Simulation summary

ReHgO3 (space group Pm-3m), In_Re, substituted fraction x = 1/8 by DFT-PBEsol (remark: doubtful: it includes the strain energy of another functional's geometry) → substitution energy 0.23 eV
ordered PtSi0.75Ge0.25 (space group Pm) by DFT-PBE (remark: doubtful: it includes the strain energy of another functional's geometry) → energy of mixing from PtSi and PtGe in the Pnma structure 5.454 meV/atom
Pt2Si3 (space group P63/mmc) by DFT-PBE → density of states within about 0.4 eV of the Fermi level 0.281 states/eV per atom
ordered Mg0.5Cd0.25Zn0.25S (space group R3m), Mg_Zn⁰, 32-atom host supercell by DFT-r2SCAN → mean outward shift of the defect site's first shell of neighbours 0.067 Å, largest shift of a host atom 0.073 Å
monoclinic hafnium oxide, Cu_i⁰, 24-atom host supercell by DFT-PBEsol → calculated widest gap near the Fermi level 2.366 eV, calculated gap between filled and empty levels 0.019 eV [experimental value: undoped HfO2 (monoclinic, P21/c): band gap = 5.8 eV]
thallium arsenic selenide (space group R3m), Tl_i⁰, 28-atom host supercell, chemical potentials taken from the elemental phases by r2SCAN+rVV10 → formation energy 0.90 eV
ordered MoS0.5Se1.5 (space group P3m1), W_Mo (next to 6 Se), substituted fraction x = 1/8 by PBE+D3(BJ) → calculated widest gap near the Fermi level 0.670 eV, calculated gap between filled and empty levels 0.670 eV
PtNiGeSi (space group Pmn21) by DFT-PBE → density of states within about 0.2 eV of the Fermi level 0.315 states/eV per atom
BiCuSeO (space group P4/nmm), neutral Bi vacancy, 32-atom cell, from the pure elements by AM05 (remark: doubtful: it includes the strain energy of another functional's geometry) → formation energy 1.34 eV
PtCoCu2Al4 (space group Pmm2) by revPBE → density of states within about 0.4 eV of the Fermi level 0.358 states/eV per atom
(11-20)-oriented Mg3SSe2 surface (space group P3m1), 6.2 Å thick film by PET-OMAD-S (machine-learned potential) → surface energy 0.54 J/m2
γ-copper(I) bromide (space group F-43m) by GFN1-xTB (tight binding) → longitudinal speed of sound in a polycrystal 3.703 km/s, transverse speed of sound in a polycrystal 1.552 km/s, elastic Debye temperature 180.0 K [experimental value: longitudinal speed of sound = 3.33 km/s (single crystal, low temperature, resonant Brillouin scattering), Debye temperature = 207 K (300 K)]
In2SeS (space group R3m), sheet, 1 layer by HSE06@PBE (remark: doubtful) → electron affinity 4.06 eV
chromium silicon telluride, Ag_Cr in a sheet, substituted fraction x = 1/6 by DFT-r2SCAN (remark: doubtful) → substitution energy 1.84 eV
ordered Zn0.75Cd0.25S0.75Se0.25 (space group Amm2) by PBE+D3 → volume 21.8 Å³/atom
Ga2CO (space group R3m) by DFT-PBEsol → lowest optical phonon at the zone centre (negative if imaginary) 112.4 cm⁻¹
rock-salt TiN (space group Fm-3m) by LDA (VWN) (remark: doubtful: the k-mesh, or the interpolation on it, may be too coarse) → density of states within about 0.4 eV of the Fermi level 0.395 states/eV per atom
ordered GaSe0.25S0.75 (space group Cm), two-dimensional structure, N = 2 layers by GLLB-SC → calculated band gap 3.12 eV
(100)-oriented silver indium selenide surface (space group P4/nmm), 7.9 Å thick film by WC → electron affinity 4.47 eV
(0001)-oriented Mo2WNb2 surface (space group R-3m), 9.2 Å thick film by optB86b-vdW (remark: doubtful: it includes the strain energy of another functional's geometry) → surface energy 3.61 J/m2
Ga5InSe3S3, two-dimensional structure by DFT-PBEsol (remark: doubtful) → electron affinity 3.85 eV
ScSbSeTe2 (space group R3m), two-dimensional structure, 1 monolayer by DFT (LDA) (remark: doubtful) → electron affinity 3.67 eV
ordered Ta0.5Nb0.5P (space group Cm), V_Nb⁰ (site 2 of 3), 36-atom host supercell, chemical potentials taken from the elemental phases by MACE-MPA-0 (machine-learned potential) → formation energy 3.03 eV
ordered W0.5Mo0.5O2, two-dimensional structure by DFT-PBEsol → electron affinity 5.38 eV